## amorphous Si3N4 with 4.3 NH2 and 4.3 NH per nm², reaction C4H7O2* + H* → nPrCOOH at a full inhibitor layer of butanoic acid (bound by nPrCOOH + NH2* → C4H7O2* + NH3; 4.3 per nm²), 1.16 nm² cell
transition-state theory on ωB97M-V//r²SCAN+rVV10 results
remark: r2SCAN+rVV10 missed its lab check on layers' densities and losses; a higher saddle may lie on the way; its edge-sharing tetrahedra may be unusually reactive; one patch of a glass that a learned potential made; the slab has a lower form; with estimated vibrations
log10 of the forward rate constant in s⁻¹ at 250 °C: -13.1